| Formula | Symmetry | System | Functional | Remark | Result |
|---|---|---|---|---|---|
| ScAgRb$_{2}$Cl$_{6}$ | Fm$\bar{3}$m, no. 225 | - | r²SCAN | - | ΔE$_{f}$ -2.06 eV per atom |
| InGa2N3 | Cmc21 | - | AMSET without the carriers' screening of phonons (r²SCAN's bands fitted to HSE06's, with spin-orbit coupling) | - | μ$_{n}$ at 900 K from AMSET 94 cm² V⁻¹ s⁻¹; peak n-type thermoelectric power factor S²σ at 900 K from AMSET 5.3 μW/(cm K²); AMSET thermopower at n = 10¹⁹ cm⁻³ and T = 900 K -204 μV/K; peak n-type ZT at 900 K with an assumed lattice thermal conductivity 0.35; second-best-axis μ$_{n}$ at 900 K computed with AMSET 92 cm² V⁻¹ s⁻¹; inverse electron lifetime due to polar phonons in the impurity-free crystal at 900 K 93.2 per ps |
| Zn$_{2}$MgTe$_{3}$ | Cmc2$_{1}$, no. 36 | - | r²SCAN | - | ρ 4.91 g/cm^3; decomposition energy ΔE$_{d}$ (compound minus competing phases) 14 meV per atom; atomization energy per atom 2.63 eV per atom |
| Ta$_{5}$ZrC$_{5}$ | C2/m, no. 12 | - | PBEsol | - | bulk modulus 290 GPa |
| In2SnSe | I-42d | - | r²SCAN | without scattering by electrons | aa component of the lattice thermal conductivity tensor at 300 K (BTE with r2SCAN force constants) 4.05 W/(m K); BTE-calculated b-direction phonon thermal conductivity κ$_{ph}$ at 300 K in r2SCAN 4.05 W/(m K); κ$_{L}$ along c at 300 K (r2SCAN-BTE) 3.82 W/(m K); average lattice thermal conductivity κ$_{L}$ at 300 K without isotope scattering (Boltzmann transport equation, r2SCAN) 3.99 W/(m K); LTC in the direction of easiest heat flow at 300 K from the phonon Boltzmann equation at the r2SCAN level 4.05 W/(m K) |
| Sc$_{3}$Se$_{2}$S$_{2}$ | C2/m, no. 12 | - | linear response in r²SCAN | - | λ 0.29 |
| CuMg$_{4}$La | P$\bar{6}$2m, no. 189 | - | linear response in r²SCAN | - | λ 0.35 |
| Ga2SbSe4 | P4/nnc | - | strained cells' levels (r²SCAN, without spin-orbit coupling) | - | deformation potential Ξ of the conduction band 1.5 eV |
| CoTa$_{2}$(1 1 1) surface | I4/mcm, no. 140 | spin-unpolarized | r²SCAN | - | WF 4.30 eV |
| AlGe$_{2}$Bi | Cc, no. 9 | - | r²SCAN+rVV10 | - | bulk modulus 56 GPa |
| In$_{2}$Ba$_{3}$O$_{6}$ | I4/mmm, no. 139 | - | r²SCANh | - | ΔE$_{f}$ -2.42 eV per atom |
| Pr12Ni6Ge | Im-3 | (211) surface, no spin | r²SCAN | - | WF 2.77 eV |